Simulation summary

When benitoite-type BaSi<sub>4</sub>O<sub>9</sub> is calculated with r²SCAN, the mean on site force constant (Ba) is 84 N/m, the mean on site force constant (Si) is 691 N/m and the mean on site force constant (O) is 368 N/m.
When orthorhombic Sr<sub>2</sub>Bi<sub>2</sub>O<sub>7</sub> (No. 74) is calculated with r²SCAN, the mean on site force constant (Sr) is 101 N/m, the mean on site force constant (Bi) is 446 N/m and the mean on site force constant (O) is 162 N/m.
When cubic Y<sub>2</sub>O<sub>3</sub> (No. 206) is calculated with r²SCAN, the mean on site force constant (Y) is 248 N/m and the mean on site force constant (O) is 164 N/m.
When ε-Fe<sub>2</sub>N is calculated with r²SCAN, the mean on site force constant (Fe) is 150 N/m and the mean on site force constant (N) is 194 N/m.
When orthorhombic CsSeCN (No. 62) is calculated with r²SCAN+rVV10, the mean on site force constant (Cs) is 30 N/m, the mean on site force constant (C) is 703 N/m, the mean on site force constant (N) is 572 N/m and the mean on site force constant (Se) is 162 N/m.
We ran r²SCAN on monoclinic Al(SeO<sub>4</sub>)F (No. 15) and found that its mean on site force constant (Al) is 315 N/m, its mean on site force constant (Se) is 1003 N/m, its mean on site force constant (O) is 311 N/m and its mean on site force constant (F) is 176 N/m.
We ran r²SCAN on tetragonal RuZn<sub>3</sub> (No. 139) and found that its mean on site force constant (Ru) is 157 N/m and its mean on site force constant (Zn) is 111 N/m.
We ran r²SCAN on cubic Mg<sub>3</sub>B<sub>7</sub>O<sub>13</sub>Br boracite and found that its mean on site force constant (Mg) is 147 N/m, its mean on site force constant (B) is 541 N/m, its mean on site force constant (O) is 431 N/m and its mean on site force constant (Br) is 43 N/m.
We ran r²SCAN on LaMg2MnN4 (Pmn21) and found that its mean on site force constant (La) is 169 N/m, its mean on site force constant (Mg) is 160 N/m, its mean on site force constant (Mn) is 479 N/m and its mean on site force constant (N) is 217 N/m.
When K2Pd(SO4)2 (P-1) is calculated with r²SCAN, the mean on site force constant (K) is 38 N/m, the mean on site force constant (Pd) is 339 N/m, the mean on site force constant (S) is 1195 N/m and the mean on site force constant (O) is 361 N/m.
We ran r²SCAN on rhombohedral RbIn(SeO<sub>4</sub>)<sub>2</sub> (No. 148) and found that its mean on site force constant (Rb) is 24 N/m, its mean on site force constant (In) is 261 N/m, its mean on site force constant (Se) is 947 N/m and its mean on site force constant (O) is 268 N/m.
When rhombohedral KScTeSe (No. 160) is calculated with r²SCAN+rVV10, the mean on site force constant (K) is 37 N/m, the mean on site force constant (Sc) is 98 N/m, the mean on site force constant (Te) is 91 N/m and the mean on site force constant (Se) is 84 N/m.
We ran r²SCAN on monoclinic Zn<sub>2</sub>ZrF<sub>8</sub> (No. 12) and found that its mean on site force constant (Zn) is 164 N/m, its mean on site force constant (Zr) is 459 N/m and its mean on site force constant (F) is 119 N/m.
When monoclinic Ca<sub>6</sub>Te<sub>5</sub> (No. 12) is calculated with r²SCAN+rVV10, the mean on site force constant (Ca) is 59 N/m and the mean on site force constant (Te) is 76 N/m.
We ran r²SCAN on tetragonal Cu<sub>2</sub>HgSiSe<sub>4</sub> (No. 121) and found that its mean on site force constant (Cu) is 60 N/m, its mean on site force constant (Hg) is 62 N/m, its mean on site force constant (Si) is 213 N/m and its mean on site force constant (Se) is 138 N/m.
When NdPO4 (P21/c) is calculated with r²SCAN, the mean on site force constant (Nd) is 204 N/m, the mean on site force constant (P) is 1017 N/m and the mean on site force constant (O) is 337 N/m.
We ran r²SCAN on rhombohedral MgIrF<sub>6</sub> (No. 148) and found that its mean on site force constant (Mg) is 167 N/m, its mean on site force constant (Ir) is 818 N/m and its mean on site force constant (F) is 145 N/m.
We ran r²SCAN+rVV10 on BaB2Se4 (Cc) and found that its mean on site force constant (Ba) is 48 N/m, its mean on site force constant (B) is 241 N/m and its mean on site force constant (Se) is 169 N/m.
When berlinite (AlPO4) (P3121) is calculated with r²SCAN, the mean on site force constant (Al) is 469 N/m, the mean on site force constant (P) is 1091 N/m and the mean on site force constant (O) is 412 N/m.
We ran r²SCAN+rVV10 on ZnInGaTe2Se2 (P1) and found that its mean on site force constant (Zn) is 89 N/m, its mean on site force constant (In) is 130 N/m, its mean on site force constant (Ga) is 138 N/m, its mean on site force constant (Te) is 115 N/m and its mean on site force constant (Se) is 119 N/m.
When K2Co3V2O8(OH)2 (C2/m) is calculated with r²SCAN+U, the mean on site force constant (K) is 50 N/m, the mean on site force constant (Co) is 171 N/m, the mean on site force constant (V) is 766 N/m, the mean on site force constant (O) is 256 N/m and the mean on site force constant (H) is 266 N/m.
When CuZn(OH)3Cl (P21/m) is calculated with r²SCAN+rVV10, the mean on site force constant (Cu) is 234 N/m, the mean on site force constant (Zn) is 138 N/m, the mean on site force constant (O) is 406 N/m, the mean on site force constant (H) is 270 N/m and the mean on site force constant (Cl) is 49 N/m.
We ran r²SCAN on V4SiTe4S4 (F-43m) and found that its mean on site force constant (V) is 173 N/m, its mean on site force constant (Si) is 189 N/m, its mean on site force constant (Te) is 120 N/m and its mean on site force constant (S) is 145 N/m.
We ran r²SCAN on tetragonal CaAgScF<sub>6</sub> (No. 102) and found that its mean on site force constant (Ag) is 61 N/m, its mean on site force constant (Ca) is 149 N/m, its mean on site force constant (Sc) is 309 N/m and its mean on site force constant (F) is 95 N/m.
We ran r²SCAN on Sr2LuNbO6 (P21/c) and found that its mean on site force constant (Sr) is 106 N/m, its mean on site force constant (Lu) is 265 N/m, its mean on site force constant (Nb) is 444 N/m and its mean on site force constant (O) is 173 N/m.
We ran r²SCAN+rVV10 on monoclinic C<sub>2</sub>H<sub>10</sub>CdCl<sub>4</sub>N<sub>2</sub> (No. 14) and found that its mean on site force constant (N) is 960 N/m, its mean on site force constant (H) is 242 N/m, its mean on site force constant (Cd) is 96 N/m, its mean on site force constant (C) is 844 N/m and its mean on site force constant (Cl) is 53 N/m.
We ran r²SCAN on hexagonal Ca<sub>3</sub>V<sub>2</sub>O<sub>3</sub>S<sub>4</sub> (No. 173) and found that its mean on site force constant (Ca) is 74 N/m, its mean on site force constant (V) is 430 N/m, its mean on site force constant (O) is 231 N/m and its mean on site force constant (S) is 111 N/m.
We ran r²SCAN on orthorhombic HfSnO<sub>4</sub> (No. 65) and found that its mean on site force constant (Hf) is 361 N/m, its mean on site force constant (Sn) is 404 N/m and its mean on site force constant (O) is 224 N/m.
When B2 NiSi is calculated with r²SCAN, the mean on site force constant (Ni) is 86 N/m and the mean on site force constant (Si) is 131 N/m.
We ran r²SCAN on cubic TaRhGe (No. 216) and found that its mean on site force constant (Ta) is 257 N/m, its mean on site force constant (Rh) is 263 N/m and its mean on site force constant (Ge) is 164 N/m.
When monoclinic Rb<sub>3</sub>Co(CN)<sub>6</sub> (No. 14) is calculated with r²SCAN, the mean on site force constant (Rb) is 30 N/m, the mean on site force constant (Co) is 588 N/m, the mean on site force constant (C) is 736 N/m and the mean on site force constant (N) is 618 N/m.
When NiTi2O5 (Cmcm) is calculated with r²SCAN+U, the mean on site force constant (Ni) is 182 N/m, the mean on site force constant (Ti) is 354 N/m and the mean on site force constant (O) is 218 N/m.